Calculations on negative charge carriers (e⁻) in Al2SbP (space group I-42d) with r²SCAN + SOC yield a Seebeck coefficient at 600 K (doping 1e+18 per cm³) of -561 μV/K, a Seebeck coefficient at 600 K (doping 1e+19 per cm³) of -364 μV/K, a Seebeck coefficient at 600 K (doping 1e+20 per cm³) of -181 μV/K and a Seebeck coefficient at 600 K (doping 1e+21 per cm³) of -60 μV/K. Calculations on AuCrF6 (space group R-3) (at T = 600 K) with r²SCAN+U yield a lattice thermal conductivity within one 100 nm grain (a) of 2.8 W/(m K), a lattice thermal conductivity within one 100 nm grain (b) of 2.8 W/(m K) and a lattice thermal conductivity within one 100 nm grain (c) of 3.8 W/(m K). With r²SCAN, we obtain for CaAg2MgF6 (space group P21/c) an isochoric specific heat at 298 K of 0.560 J/(g K). With r²SCAN+U, we obtain for CrSnO2 (space group P63/mmc) a rms displacement along one axis at 0 K (Cr) of 0.036 Å, a rms displacement along one axis at 0 K (Sn) of 0.038 Å and a rms displacement along one axis at 0 K (O) of 0.052 Å. With r²SCAN + SOC, we obtain for p-type carriers in Sr2SnBiP (space group P21/m) (remark: The undoped crystal's own electrons and holes change the coefficient by 10 μV/K or more up to 10¹⁹ per cm³ at 600 K and up to 10²⁰ at 900 K, and the second set's often at heavier doping and lower temperature too. Those values, of which some even have their sign reversed, hang on the gap, and on giving electrons and holes the same relaxation time. r2SCAN usually makes a gap too narrow. HSE06 gives these bands a gap of 0.40 eV) a Seebeck coefficient at 600 K (doping 1e+18 per cm³) of -140 μV/K, a Seebeck coefficient at 600 K (doping 1e+19 per cm³) of 309 μV/K, a Seebeck coefficient at 600 K (doping 1e+20 per cm³) of 205 μV/K and a Seebeck coefficient at 600 K (doping 1e+21 per cm³) of 64 μV/K. With r²SCAN+U, we obtain for NiVO3 (space group P-1) (at T = 600 K) a lattice thermal conductivity of 5.8 W/(m K), an isotopically pure lattice thermal conductivity of 5.9 W/(m K), a lattice thermal conductivity in 100 nm grains of 4.5 W/(m K), a lattice thermal diffusivity of 1.5 mm²/s, an isochoric heat capacity of 3.89 MJ/(m³ K) and a heat capacity weighted anharmonic linewidth percent of frequency of 4.2. Calculations on the Te 3d core level of Cd8Te7Se (space group F-43m) (reference: NiTe2, in space group 164) with r²SCAN yield a binding energy from the valence band top of 571.99 eV, a binding energy shift of -0.63 eV, an initial state part of the shift of -1.55 eV and a screening part of the shift of 0.93 eV. Calculations on SrAgO2 (space group C2/m) with r²SCAN yield a mean phonon frequency (Ag) of 143 cm-1, a mean phonon frequency (Sr) of 137 cm-1 and a mean phonon frequency (O) of 359 cm-1. Calculations on M'-type YbTaO4 with r²SCAN yield an isochoric specific heat at 298 K of 0.272 J/(g K). Calculations on Mg3Mn4O7 (space group Immm) with r²SCAN+U and HSE06 yield a highest polar longitudinal frequency of 625 cm-1. With HSE06 + SOC, we obtain for p-type carriers in defect chalcopyrite CdAl2S4 (space group I-4) a highest power factor over relaxation time (300 K) of 36 ×10¹⁰ W/(m K² s), a highest power factor over relaxation time (600 K) of 39 ×10¹⁰ W/(m K² s) and a highest power factor over relaxation time (900 K) of 40 ×10¹⁰ W/(m K² s). Calculations on YWN3 (space group Ama2) with r²SCAN yield a calculated least direct gap with spin-orbit coupling of 2.02 eV.